Compound; Space group; Case; Theory; Result
Sn2Sr5P6; Pbam, #55; potassium incorporated on the strontium sublattice (KSr); the study of a defect (r2SCAN, against HSE06's band edges); E_form (mid-gap Fermi level, growth conditions favoring the defect) 0.70 eV
rhombohedral perovskite AlBiO3; -; interstitial aluminum (Al_i); the study of a defect (r2SCAN, against HSE06's band edges, with one trapped carrier's self-interaction removed); "E_form (mid-gap Fermi level, growth conditions favoring the defect) 3.85 eV; interstitial E_f at EF = Eg/2 (elemental chemical potential) -1.31 eV"
ordered Sb2Se0.75S2.25; P-1, #2; carbon interstitial (C_i); the study of a defect (r2SCAN+rVV10, against HSE06's band edges); "E_form (mid-gap Fermi level, growth conditions favoring the defect) 3.04 eV; interstitial E_f at EF = Eg/2 (elemental chemical potential) 3.04 eV"
ordered MgSn0.5Ge0.5N2; Pmn2_1, #31; phosphorus interstitial (P_i); the study of a defect (r2SCAN, against HSE06's band edges); "E_form (mid-gap Fermi level, growth conditions favoring the defect) 6.84 eV; interstitial E_f at EF = Eg/2 (elemental chemical potential) 3.74 eV"
ordered Cd0.5Zn0.5SnSb2; I-4, #82; nitrogen interstitial (N_i); the study of a defect (r2SCAN+rVV10, against HSE06's band edges); "E_form (mid-gap Fermi level, growth conditions favoring the defect) 3.49 eV; interstitial E_f at EF = Eg/2 (elemental chemical potential) 2.46 eV"
fluoranil (C6O2F4); P2_1/c, #14; antimony incorporated on the fluorine sublattice (SbF); the study of a defect (r2SCAN+rVV10, against HSE06's band edges); E_form (mid-gap Fermi level, growth conditions favoring the defect) 3.24 eV
Ca4Bi2O; I4/mmm; N on O's site; the study of a defect (r2SCAN+rVV10, against HSE06's band edges); "E_form (mid-gap Fermi level, growth conditions favoring the defect) -0.38 eV; ΔHf of the defect at EF = E_VBM + Eg/2 on its energetically preferred site, in its most favorable growth limit -0.38 eV"
zinc telluride (ZnTe); P6_422, #181; nitrogen interstitial (N_i); the study of a defect (r2SCAN+rVV10, against HSE06's band edges); "E_form (mid-gap Fermi level, growth conditions favoring the defect) 2.77 eV; interstitial E_f at EF = Eg/2 (elemental chemical potential) 1.74 eV"
aluminium tantalate (AlTaO4); C2/m, #12; lithium interstitial (Li_i); the study of a defect (r2SCAN, against HSE06's band edges, with one trapped carrier's self-interaction removed); "E_form (mid-gap Fermi level, growth conditions favoring the defect) -0.67 eV; interstitial E_f at EF = Eg/2 (elemental chemical potential) -2.37 eV"
Ag3Ge5P6; I-43m, #217; hydrogen interstitial (H_i); the study of a defect (r2SCAN, against HSE06's band edges); E_form (mid-gap Fermi level, growth conditions favoring the defect) 1.37 eV
ordered Sc0.25Al0.75N; Cm, #8; sulfur interstitial (S_i); the study of a defect (r2SCAN, against HSE06's band edges); "E_form (mid-gap Fermi level, growth conditions favoring the defect) 4.58 eV; interstitial E_f at EF = Eg/2 (elemental chemical potential) 3.14 eV"
ordered Ga0.75Al0.25N; Cm, #8; nickel incorporated on the aluminum sublattice (NiAl); the study of a defect (r2SCAN, against HSE06's band edges); E_form (mid-gap Fermi level, growth conditions favoring the defect) 3.39 eV
Ga2SiSe; I-42d, #122; hydrogen interstitial (H_i); the study of a defect (r2SCAN, against HSE06's band edges); E_form (mid-gap Fermi level, growth conditions favoring the defect) 1.66 eV
Cd2ZnTe3; Cc; Tl on Cd's site; the study of a defect (r2SCAN+rVV10, against HSE06's band edges, with one trapped carrier's self-interaction removed); "E_form (mid-gap Fermi level, growth conditions favoring the defect) 0.67 eV; ΔHf of the defect at EF = E_VBM + Eg/2 on its energetically preferred site, in its most favorable growth limit 0.67 eV"
AgCuHgSnTe4; I-4; interstitial Cl; the study of a defect (r2SCAN, against HSE06's band edges); "E_form (mid-gap Fermi level, growth conditions favoring the defect) 1.47 eV; interstitial E_f at EF = Eg/2 (elemental chemical potential) 0.10 eV"
GaAl3O6; P-1; Al on Ga's site; the study of a defect (r2SCAN, against HSE06's band edges, with one trapped carrier's self-interaction removed); E_form (mid-gap Fermi level, growth conditions favoring the defect) -0.02 eV
Ti2MgCaO6; R3, #146; interstitial magnesium (Mg_i); the study of a defect (r2SCAN, against HSE06's band edges); "E_form (mid-gap Fermi level, growth conditions favoring the defect) -1.46 eV; interstitial E_f at EF = Eg/2 (elemental chemical potential) -2.75 eV"
SnAg2Te2Se; Cmc2_1, #36; palladium interstitial (Pd_i); the study of a defect (r2SCAN+rVV10, against HSE06's band edges); "E_form (mid-gap Fermi level, growth conditions favoring the defect) 1.23 eV; interstitial E_f at EF = Eg/2 (elemental chemical potential) 0.18 eV"
HgAg2GeTeS3; Cm, #8; oxygen interstitial (O_i); the study of a defect (r2SCAN+rVV10, against HSE06's band edges); "E_form (mid-gap Fermi level, growth conditions favoring the defect) 1.36 eV; interstitial E_f at EF = Eg/2 (elemental chemical potential) -1.06 eV"
Cu2CdSnSeS3; Cm; interstitial H; the study of a defect (r2SCAN, against HSE06's band edges); E_form (mid-gap Fermi level, growth conditions favoring the defect) 1.34 eV
HgGaSbTe; R3m; interstitial F; the study of a defect (r2SCAN+rVV10, against HSE06's band edges); "E_form (mid-gap Fermi level, growth conditions favoring the defect) 1.36 eV; interstitial E_f at EF = Eg/2 (elemental chemical potential) -2.42 eV"
monoclinic Cu2SiS3; Cc, #9; beryllium incorporated on the silicon sublattice (BeSi); the study of a defect (r2SCAN, against HSE06's band edges); E_form (mid-gap Fermi level, growth conditions favoring the defect) 0.63 eV
Y4C7; P2_1/c, #14; oxygen interstitial (O_i); the study of a defect (r2SCAN, against HSE06's band edges); "E_form (mid-gap Fermi level, growth conditions favoring the defect) 2.75 eV; interstitial E_f at EF = Eg/2 (elemental chemical potential) -2.88 eV"
CdCu2GeSe2S2; C2, #5; iron incorporated on the germanium sublattice (FeGe); the study of a defect (r2SCAN, against HSE06's band edges); E_form (mid-gap Fermi level, growth conditions favoring the defect) 0.80 eV